Calculated properties

| formula | symmetry | case | functional | spin-up minus spin-down electron count in the atom's Voronoi cell [electrons] |
|---|---|---|---|---|
| diamond cubic Si | Fd3̄m | pair made of Al at a substitutional site and the Cr interstitial, charge 0, spin 5/2, about C3v symmetry, nucleus: Cr with 9 Si at 2.50 to 2.77 Å and 1 Al at 2.51 Å, part of the defect and with the most spin | r2SCAN on HSE06 geometries | 3.735 |